According to r2SCAN+rVV10, S-covered Cu(110) at a coverage of 16.7 S atoms/nm², starting from the clean surface (0.72 nm^2 surface supercell) (remark: a rebuilt layer, which a real surface needn't reach; from a provisional projection) has an ICOHP(S-Cu), mean for added S bonded to 4 Cu of -2.26 eV and an average S–Cu ICOBI of added S atoms coordinated to 4 Cu of 0.34.